Formula & Symmetry & System & Theory & Result \\
\hline
Ta5Nb2Ni6 & R-3m & - & r2SCAN meta-GGA & calculated energy gap 0.00 eV \\
W$_2$NbTiN$_4$ & Amm2 & neutral N$_{\mathrm{i}}$, 24-atom supercell, elemental reference states & r2SCAN meta-GGA & energy of formation 4.09 eV \\
IrAu2Zn5 & I4/mmm & (100) surface, 4.0 Å film & HSE06 hybrid DFT & DOS within ~0.2 eV of E$_F$ 0.283 states/eV per atom \\
Zr6CoIn2 & P-62m & - & MACE-MPA-0 (machine-learned potential) & bulk modulus K 102 GPa \\